Calculated properties

crystal, space group, system, functional, remark, result, experiment
HfPtS4, P2/m, -, LDA, -, hole effective mass mh* harmonically averaged over directions 0.551 m0, -
ordered TlAlS0.5Se1.5, "P3m1, No. 156", -2.4% uniaxial strain along [1-100], PBE, -, hole effective mass mh* harmonically averaged over directions 0.376 m0, -
Zn2HfSnN4, Pc, -, PBE, doubtful, hole effective mass mh* harmonically averaged over directions 0.503 m0, -
LaYAl2O6, "I-42m, No. 121", "-4.5% uniaxial strain along [001], other dimensions held", PBEsol, doubtful, hole effective mass mh* harmonically averaged over directions 1.950 m0, -
PbTiBr6, -, "sheet, +3.2% uniaxial strain along a shortest lattice vector", LDA, doubtful, hole effective mass mh* harmonically averaged over directions 0.850 m0, -
CdI2, -, "two-dimensional crystal, -1% biaxial strain in its plane", PBE, doubtful, hole effective mass mh* harmonically averaged over directions 2.620 m0, -
CdInAlO4, "R3m, No. 160", -, TPSS, doubtful: the differences between the cells may be largely numerical noise or rounding, hole effective mass mh* harmonically averaged over directions 2.899 m0, -
MgTiO3, "Cm, No. 8", -, AM05, -, hole effective mass mh* harmonically averaged over directions 1.669 m0, -
GaAs, -, +1.5% shear strain between [110] and [001], PBEsol, -, hole effective mass mh* harmonically averaged over directions 0.065 m0; elastic strain energy 0.881 meV per atom; shearing stress (τ) 0.827 GPa, unstrained GaAs (F-43m): hole mass 0.45 m_e (valence band mass)
ordered In0.5Al0.5N, "P3m1, No. 156", "+3% uniaxial strain along [0001], other dimensions held", PBEsol, -, hole effective mass mh* harmonically averaged over directions 0.300 m0; elastic strain energy 11.03 meV per atom; axial stress under uniaxial loading (tensile positive) 9.026 GPa, -
NaSr3BiO6, R-3c, +2.4% uniaxial strain along [1-100], WC, doubtful, hole effective mass mh* harmonically averaged over directions 2.454 m0, -
CdP2, I4122, +1.5% shear strain between [110] and [001], WC, -, hole effective mass mh* harmonically averaged over directions 0.546 m0, -
Sn3N4, "P31c, No. 159", -, mBJ, doubtful, hole effective mass mh* harmonically averaged over directions 1.764 m0, -
WMo2S4Se2, P3m1, +2.25% uniaxial strain along [1-100], PBE, -, hole effective mass mh* harmonically averaged over directions 0.854 m0, -
SnSi5C6, "C2, No. 5", at 10 GPa, r2SCAN, -, hole effective mass mh* harmonically averaged over directions 0.535 m0, -
AlSc3O6, "Cm, No. 8", -, PBE, -, hole effective mass mh* harmonically averaged over directions 2.510 m0, -